DFT results

the gas-phase ligand exchange WCl6 + Si2H6 → WHCl5 + SiH3SiH2Cl
functional: transition-state theory with Eckart tunneling on ωB97M-V//ωB97X-D3(BJ)
remark: not checked against measurements; part of the path wasn't followed, so the barrier may be higher
log10 of the reaction probability per collision (100 °C, high-pressure limit): -15.3
log10 of the reaction probability per collision (200 °C, high-pressure limit): -13.0
log10 of the reaction probability per collision (300 °C, high-pressure limit): -11.5
log10 of the reaction probability per collision (400 °C, high-pressure limit): -10.4

the gas-phase protolysis SiH(CH3)3 + N2H4 → Si(CH3)3(NHNH2) + H2
functional: transition-state theory with Eckart tunneling on ωB97M-V//ωB97X-D3(BJ)
remark: this method missed its lab check on rates
log10 of the reaction probability per collision (100 °C, high-pressure limit): -27.6
log10 of the reaction probability per collision (200 °C, high-pressure limit): -22.9
log10 of the reaction probability per collision (300 °C, high-pressure limit): -19.8
log10 of the reaction probability per collision (400 °C, high-pressure limit): -17.5

OH-covered Cu₂O(100) (5.6 bridging OH per nm²), a model for native Cu oxide, reaction O-H* + MoCl5 → O-MoCl4* + HCl at a full inhibitor layer of butylphosphonic acid (bound by BuPO3H2 + OH* → PC4H10O3* + H2O; 5.6 per nm²), less one molecule per cell,, supercell area 1.43 nm², p_gas = 10 Pa
functional: transition-state theory on r²SCAN+rVV10
remark: not checked against measurements; a higher saddle may lie on the way; a surface atom is drawn up, over an unknown barrier; an unconfirmed saddle; the reference layer relaxed to a lower form; with estimated vibrations
log10 of the reaction probability per collision (400 °C): -8.2

clean (0001) facet of Ru, reaction Et2S2 → C2H5S* + C2H5S* (Et2S2 = diethyl disulfide), supercell area 1.01 nm², p_gas = 10 Pa
functional: transition-state theory on optB88-vdW//r²SCAN+rVV10
remark: r2SCAN+rVV10 missed its lab check on sticking probabilities; an upper limit; no saddle was found
log10 of the reaction probability per collision (250 °C): 0.0

clean TiN(100), reaction Ru(PhEt)(Et-chd) → Ru(PhEt)* + Et-chd* (Ru(PhEt)(Et-chd) = (1-ethyl-1,4-cyclohexadiene)(ethylbenzene)ruthenium) at a full inhibitor layer of acetic acid (bound by AcOH → C2H3O2* + ½ H2; 5.6 per nm²), supercell area 1.78 nm², p_gas = 10 Pa
functional: transition-state theory on optB88-vdW//r²SCAN+rVV10
remark: not checked against measurements; a structure isn't fully relaxed; from a constrained structure, not a true saddle; with estimated vibrations
log10 of the reaction probability per collision (250 °C): -44.9

gas-phase ligand exchange Ru(Me-amd)2(CO)2 + AlH3 → RuH(Me-amd)(CO)2 + AlH2(Me-amd), Me-amd: N,N'-dimethylacetamidinate
functional: transition-state theory with Eckart tunneling on ωB97M-V//ωB97X-D3(BJ)
remark: not checked against measurements; in ωB97M-V at 300 °C it's limited by collisions, so only an upper bound; one step's saddle wasn't found in DFT; overstated, as the saddle lies below the reactants
log10 of the reaction probability per collision (100 °C, high-pressure limit): 0.0
log10 of the reaction probability per collision (200 °C, high-pressure limit): 0.0
log10 of the reaction probability per collision (300 °C, high-pressure limit): 0.0
log10 of the reaction probability per collision (400 °C, high-pressure limit): -0.1

vapor-phase conversion of GaF₃ and BH₃ into GaHF₂ and BH₂F by exchange of ligands
functional: transition-state theory with Eckart tunneling on ωB97M-V//ωB97X-D3(BJ)
remark: not checked against measurements; in ωB97M-V at 300 °C it's limited by collisions, so only an upper bound; overstated, as the saddle lies below the reactants
log10 of the reaction probability per collision (100 °C, high-pressure limit): 0.0
log10 of the reaction probability per collision (200 °C, high-pressure limit): 0.0
log10 of the reaction probability per collision (300 °C, high-pressure limit): 0.0
log10 of the reaction probability per collision (400 °C, high-pressure limit): 0.0

clean a-Al₂O₃ surface, reaction MoCl5 → MoCl4* + Cl*, supercell area 1.11 nm², p_gas = 10 Pa
functional: transition-state theory on optB88-vdW//r²SCAN+rVV10
remark: r2SCAN+rVV10 missed its lab check on sticking probabilities; an upper limit; no saddle was found; one patch of a glass that a learned potential made
log10 of the reaction probability per collision (250 °C): 0.0

amorphous SiO₂ with 4.1 OH per square nanometre, following O-H* + MoCl₅ → O-MoCl₄* + HCl, reaction MoCl4* + H2 → MoHCl3* + HCl, supercell area 1.45 nm², p_gas = 10 Pa
functional: transition-state theory on HSE06-D3(BJ)//r²SCAN+rVV10
remark: not checked against measurements; from a constrained structure, not a true saddle; one patch of a glass that a learned potential made; the precursor's own reaction is doubtful; the slab has a lower form; with estimated vibrations
log10 of the reaction probability per collision (250 °C): -8.3

gas-phase reaction between MoO₂Br₂ and SiF₂ yielding the insertion product MoO₂(SiBrF₂)Br
functional: transition-state theory with Eckart tunneling on ωB97M-V//ωB97X-D3(BJ)
remark: this method missed its lab check on rates; a lower saddle may exist; part of the path wasn't followed, so the barrier may be higher; may be far slower at low pressure
log10 of the reaction probability per collision (100 °C, high-pressure limit): -5.9
log10 of the reaction probability per collision (200 °C, high-pressure limit): -5.8
log10 of the reaction probability per collision (300 °C, high-pressure limit): -5.6
log10 of the reaction probability per collision (400 °C, high-pressure limit): -5.6

clean (110) facet of W, reaction HfCp(NMe2)3 → C11H22HfN3* + H* (by C-H scission; HfCp(NMe2)3 = (cyclopentadienyl)tris(dimethylamido)hafnium) at a full inhibitor layer of CF3COOH (bound by CF3COOH → C2OF3* + O* + ½ H2; 3.4 per nm²), supercell area 1.48 nm², p_gas = 10 Pa
functional: transition-state theory on optB88-vdW//r²SCAN+rVV10
remark: not checked against measurements; with estimated vibrations
log10 of the reaction probability per collision (250 °C): 0.0

model native oxide of Mo: a-MoO₃, 4.1 OH nm⁻², reaction O-H* + Ru(dmpd)2 → O-Ru(dmpd)* + Hdmpd (Ru(dmpd)2 = bis(2,4-dimethylpentadienyl)ruthenium), supercell area 1.46 nm², p_gas = 10 Pa
functional: transition-state theory on HSE06-D3(BJ)//r²SCAN+rVV10
remark: r2SCAN+rVV10 missed its lab check on sticking probabilities; an upper limit; from a constrained structure, not a true saddle; one patch of a glass that a learned potential made; with estimated vibrations
log10 of the reaction probability per collision (250 °C): -13.2